Compound & System & Theory & Net spin moment of the cell [μB] & Largest spin moment on one atom [μB] \\
\hline
cubic potassium silicofluoride & neutral interstitial hydrogen (H_i), 36-atom cell & PBE+D3(BJ) & 1 & 0.755 \\